{"compound": "tetragonal yttrium disilicide", "system": "+0.5% biaxial strain parallel to (001)", "method": "SCAN", "average DOS within approximately ±0.2 eV of the Fermi level [states/eV per atom]": 0.421}
{"compound": "tetragonal ordered Ta2Mo0.5W2.5", "space_group": "P4/mmm, no. 123", "method": "LDA (VWN)", "average DOS within approximately ±0.2 eV of the Fermi level [states/eV per atom]": 0.517}
{"compound": "tetragonal As4MgWZn2", "space_group": "I-42m, no. 121", "method": "LDA", "average DOS within approximately ±0.2 eV of the Fermi level [states/eV per atom]": 0.126}
{"compound": "tetragonal ordered ZrCuGe0.5Si0.5P", "space_group": "P-4m2, no. 115", "method": "r²SCAN", "average DOS within approximately ±0.2 eV of the Fermi level [states/eV per atom]": 0.137}
{"compound": "tetragonal BaO4PtRb2", "space_group": "I-4m2, no. 119", "method": "OFR2", "average DOS within approximately ±0.2 eV of the Fermi level [states/eV per atom]": 1.396}
{"compound": "CaPd2Al", "space_group": "Pmmn", "method": "HSE12s+SOC", "remark": "doubtful", "average DOS within approximately ±0.2 eV of the Fermi level [states/eV per atom]": 0.347}
{"compound": "FrPtF6", "space_group": "R-3m", "system": "-1% biaxial strain in the (0001) plane", "method": "GGA-PBEsol", "average DOS within approximately ±0.2 eV of the Fermi level [states/eV per atom]": 1.602, "strain-induced change in total energy [meV atom⁻¹]": 0.064, "average in-plane stress (tensile positive) [GPa]": -0.169}
{"compound": "MoNi5", "space_group": "P-62m", "method": "OFR2", "average DOS within approximately ±0.2 eV of the Fermi level [states/eV per atom]": 1.156}
{"compound": "3R-tantalum diselenide", "space_group": "R3m, no. 160", "method": "vdW-DF-cx", "average DOS within approximately ±0.2 eV of the Fermi level [states/eV per atom]": 0.817, "mean Fermi speed [10⁵ m/s]": 2.643}
{"compound": "monoclinic COZr4", "space_group": "P2/m, no. 10", "method": "r²SCAN", "average DOS within approximately ±0.2 eV of the Fermi level [states/eV per atom]": 0.850, "polycrystalline shear modulus in the Voigt-Reuss-Hill approximation [GPa]": 53.96, "Young's modulus E in the Hill approximation [GPa]": 144.1, "Poisson's ratio (Hill)": 0.335, "vL (polycrystal) [km s⁻¹]": 5.777, "polycrystalline transverse sound velocity [km s⁻¹]": 2.877}
{"compound": "tetragonal Ge2LaMgPt", "space_group": "I-4m2, no. 119", "system": "at the lattice parameters of SrMgPtGe2", "method": "r²SCAN", "average DOS within approximately ±0.2 eV of the Fermi level [states/eV per atom]": 0.263, "Drude plasma energy ħω_p averaged over directions [eV]": 3.907, "intraband plasma energy for polarisation parallel to the basal plane [eV]": 4.037, "c-axis unscreened plasma energy [eV]": 3.634, "direction-averaged ρλ [10⁻¹⁶ Ω m²]": 22.23, "ab-plane ρ × λ [10⁻¹⁶ Ω m²]": 22.08}
{"compound": "trigonal Cu2Ir", "space_group": "P-3m1, no. 164", "method": "rSCAN", "average DOS within approximately ±0.2 eV of the Fermi level [states/eV per atom]": 0.682, "mean Fermi speed [10⁵ m/s]": 4.313}
{"compound": "trigonal Pt3Si2", "space_group": "P-3m1, no. 164", "system": "at the lattice parameters of Ir3Si2", "method": "LDA", "average DOS within approximately ±0.2 eV of the Fermi level [states/eV per atom]": 0.596}
{"compound": "HfZrPd4", "space_group": "F-43m", "method": "HSE06", "average DOS within approximately ±0.2 eV of the Fermi level [states/eV per atom]": 0.565}
{"compound": "Ba2Cu3S5", "space_group": "Cmmm", "system": "+3% biaxial strain in the (001) plane", "method": "WC", "average DOS within approximately ±0.2 eV of the Fermi level [states/eV per atom]": 0.504, "strain-induced change in total energy [meV atom⁻¹]": 22.01, "average in-plane stress (tensile positive) [GPa]": 4.724}
{"compound": "trigonal BaBiO6Pt", "space_group": "P312, no. 149", "system": "under uniaxial strain of +1% in the [11-20] direction, other dimensions fixed", "method": "r²SCAN", "average DOS within approximately ±0.2 eV of the Fermi level [states/eV per atom]": 0.873, "strain-induced change in total energy [meV atom⁻¹]": 0.852, "uniaxial stress (tension positive) [GPa]": 1.642}